DFT results

| Crystal | Symmetry | Case | Functional | Remark | Result |
|---|---|---|---|---|---|
| amorphous phase of In-Ga-Zn-O with 4:1:1 cation stoichiometry | - | O atom (bonded to 3 In and 1 Zn; 2.80 Å from the defect) at interstitial H (charge -1; as a hydroxyl; nearest metals Zn at 2.4 Å, In at 2.5 Å, Zn at 2.7 Å, In at 2.8 Å and In at 3.0 Å) | r2SCAN meta-GGA | not checked against measurements; a learned potential made the glass; it may ionize in a larger cell; metals trap two of the electrons, and in HSE06 such forms are almost never as stable as charge +1; without the cell's charged background, about 0.2 eV higher per unit of positive charge; with the core hole its sign may differ | initial-state O 1s binding-energy shift (relative to its element's mean in the defect-free film) 0.02 eV; initial-state O 1s binding-energy shift (relative to the same atom without the defect) -0.40 eV |
| RP-phase Sr5Ti4O13 with 2 Pb_Sr per 2 f.u. | - | lowest arrangement found, stress-free, space group P-1, the ideal Ruddlesden-Popper cell's axes a ≤ b | PBEsol on r2SCAN+rVV10 geometries | this method missed its lab check | optical permittivity along a 6.36; optical permittivity along b 6.19; optical permittivity along c 6.19 |
| zinc-blende GaAs | F-43m | Be on Ga's site next to interstitial Li, charge 0, C3v symmetry, local vibrational mode: the 3rd highest of 4, 2-fold degenerate | r2SCAN meta-GGA | may depend on the cell's size and k-points | share of the mode's kinetic energy (on the defect's Li) 0.71; share of the mode's kinetic energy (on a Ga 2.60 Å from the defect's Li, the highest in share of 3 such) 0.06; share of the mode's kinetic energy (on a Ga 2.60 Å from the defect's Li, the 2nd highest in share of 3 such) 0.06; share of the mode's kinetic energy (on a Ga 2.60 Å from the defect's Li, the 3rd highest in share of 3 such) 0.06; share of the mode's kinetic energy (on the defect's Be) 0.05 |
| cubic diamond (carbon) | - | S at a substitutional site next to a monovacancy, net spin 0 μB at charge 0 and 1 μB at charge -1 | r2SCAN meta-GGA | such energies were too low in their lab check | vertical emission energy if radiative (electron capture at charge 0) 1.14 eV; vertical photoionization energy (electron release from charge -1) 1.53 eV; vertical emission energy if radiative (hole capture at charge -1) 2.83 eV; vertical photoionization energy (hole release from charge 0) 3.22 eV |
| Al substituting for Ti at the Σ3 (112)[1-10] symmetric tilt grain boundary in rock-salt TiN | - | substituting on the most open Ti site, one solute atom per 0.88 nm² | r2SCAN meta-GGA | not checked against measurements | segregation energy from a substitutional site in bulk TiN (negative if bound) 0.99 eV |
| hydroxylated monoclinic-phase HfO2(-111) at 2.3 terminal plus 2.3 bridging OH per nm² | - | reaction O-H* + PCl3 → O-PCl2* + HCl (first ligand exchange), 1.31 nm² cell | r2SCAN+rVV10 | - | highest occupied level of the slab (before the step, relative to vacuum) -7.02 eV; lowest unoccupied level of the slab (before the step, relative to vacuum) -2.18 eV; highest occupied level of the slab (after the step, with any gaseous product gone, relative to vacuum) -6.95 eV; lowest unoccupied level of the slab (after the step, with any gaseous product gone, relative to vacuum) -2.48 eV |
| Si0.5Ge0.5(100) with all dimers as OH–Si–Ge–H, alternating in orientation along the row | - | surface Si atom (bonded to 2 Si and Ge, and to F of the adsorbate; 3.0 Å below the adsorbate-free surface's top heavy atom) beside reacted SF6 (split into F4S (with no bond to the surface) and 2 × F (on Si)), coverage 0.82 per nm² | r2SCAN on r2SCAN+rVV10 geometries | one random arrangement of the alloy; other products may be lower | Bader charge of Si (ground state) 0.81 e; Bader charge of Si (with the core hole, counting its charge) -0.17 e |
| beta-gallia | C2/m | Li dopant on a Ga site next to a Zn dopant on a Ga site, in its lowest form at each charge | r2SCAN meta-GGA | the pair may not be bound; the supercell may bias an open shell's anisotropy; not checked against measurements | lowest principal value of the elastic dipole (positive if it expands the crystal) (charge -2, Fermi level at the valence band top) 5.0 eV; middle principal value of the elastic dipole (positive if it expands the crystal) (charge -2, Fermi level at the valence band top) 6.7 eV; highest principal value of the elastic dipole (positive if it expands the crystal) (charge -2, Fermi level at the valence band top) 7.4 eV |
| wurtzite AlN | P63mc | Be on Al's site next to Li on Al's site, charge -1, spin 1, about C1 symmetry, nucleus: Al with 4 N at 1.87 to 1.91 Å, 4.58 Å from the atom with the most spin | HSE06 hybrid DFT | the isotropic part lacks core polarization | principal ²⁷Al hyperfine value (smallest in size) -12.0 MHz; principal ²⁷Al hyperfine value (middle in size) -13.3 MHz; principal ²⁷Al hyperfine value (largest in size) -13.6 MHz |
| AlSb | F-43m | O on Sb's site | r2SCAN+rVV10 with HSE06 band edges | a charge may not be stable; unreliable, as a larger cell changes the relaxation energy greatly; this method missed its lab check on levels | relaxation energy (electron capture at charge 0) 0.44 eV; mean phonon energy (electron capture at charge 0) 19 meV |
| Co(PF3)3* fragmentation step giving Co(PF3)2* + PF3* on an Co(0001) slab | - | - | harmonic transition-state theory on RPBE//rev-vdW-DF2 | a bond is so stretched that an adsorbate may be little more than its pieces; a ligand is bound by another atom than usual | log10 of the forward rate constant in s⁻¹ (200 °C) 7.5; log10 of the forward rate constant in s⁻¹ (300 °C) 8.3; log10 of the forward rate constant in s⁻¹ (400 °C) 8.9; log10 of the backward rate constant in s⁻¹ (300 °C, per site at unit coverages) 6.0 |
| layered hexagonal ZnO alloyed with Li and Y (8.33% and 8.33% of the cation sublattice, respectively), flat layers imposed | - | stress-free, one quasi-random Zn40Li4Y4O48 cell | r2SCAN meta-GGA | not checked against measurements | lattice constant a 3.452 Å; lattice constant c 4.540 Å |
| cubic Y2O3 | Ia-3 | N on O's site next to N on O's site, charge +3, spin 1/2, about C1 symmetry, nucleus: O with 4 Y at 2.28 to 2.31 Å, 3.66 Å from the atom with the most spin | r2SCAN on HSE06 geometries | in a test radical the isotropic part was over 25% off the all-electron value | isotropic ¹⁷O hyperfine coupling a -4.83 MHz; axial ¹⁷O hyperfine coupling b (A∥ = a + 2b) -2.80 MHz |
| gas-phase ligand exchange SiH(N(CH3)2)3 + BH3 ⟶ SiH2(N(CH3)2)2 + BH2N(CH3)2 | - | - | ωB97X-D3(BJ) | - | reaction entropy at 298 K and 1 bar 23.2 J/(mol K); zero-point contribution to the reaction enthalpy 10.7 kJ/mol |
| scission of Al(C2H5)3I* into Al(C2H5)2I* and C2H5* on Al-terminated ZrAl3 (110) in the D0₂₃ (ZrAl3-type) structure | - | - | harmonic transition-state theory on rev-vdW-DF2 | this method missed its lab check on barriers; an earlier saddle may be higher; a reactant or product has no intact minimum | log10 of the forward rate constant in s⁻¹ (200 °C) 7.3; log10 of the forward rate constant in s⁻¹ (300 °C) 8.1; log10 of the forward rate constant in s⁻¹ (400 °C) 8.7 |
| P42/nmc tetragonal HfO2 containing 9.38% lanthanum and 9.38% phosphorus on the metal sites | - | stress-free, one quasi-random Hf26La3P3O64 cell | DFT-LDA | the same calculation in r2SCAN+rVV10 missed its lab check; the tetragonal cell is distorted, and is tetragonal only on average | energy relative to the monoclinic phase -111.3 meV per formula unit |